Calculated properties

With DFT-PBEsol, we obtain for BaPd5Ga2 intermetallic in Immm, No. 71 an E_form of -0.62 eV per atom.
With DFT (LDA), we obtain for a P atom occupying an O lattice site (PO) (next to 3 Al and 1 Mg) in magnesium gallium aluminum oxide (Mg2GaAl3O8) in R3m, No. 160 (on 1 of 32 sublattice sites) (remark: doubtful: it includes the strain energy of another functional's geometry) a ΔE_sub of 9.53 eV.
With r2SCAN+D4, we obtain for the (11-20) surface of InAlBP3 in P3m1 (7.4 Å film) an EA of 4.33 eV.
With SG4, we obtain for the (010) surface plane of francium lead antimonide (FrPbSb) in C2/m, No. 12 (9.2 Å thick film) a near-Fermi-level density of states (DOS, window half-width ≈ 0.2 eV) of 0.297 states/eV per atom.
With MVS, we obtain for neutral interstitial Ru (Ru_i) in calcium ruthenium boride (CaRuB) in P4/nmm, No. 129 (24-atom host supercell) a near-Fermi-level density of states (DOS, window half-width ≈ 0.4 eV) of 0.535 states/eV per atom.
With optB88-vdW, we obtain for Sc3Pd2Ga4 intermetallic in P-6, No. 174 a near-Fermi-level density of states (DOS, window half-width ≈ 0.4 eV) of 0.409 states/eV per atom.
Calculations on a neutral vanadium-on-Hf antisite defect in hafnium vanadium sulfide (HfVS4) in P-3m1, No. 164 (36-atom host supercell) with PBEsol+DMFT yield a largest lasting magnetic moment of any d shell in the paramagnetic regime of 1.164 Bohr magnetons and a largest instantaneous d-shell magnetic moment of 1.965 Bohr magnetons.
With PET-OMat-S (machine-learned potential), we obtain for a neutral Ni vacancy (VNi) in nickel indium nitride (Ni6In2N) in Fm-3m, No. 225 (vs. pure elements, 36 atoms/cell) a defect formation energy of 0.73 eV.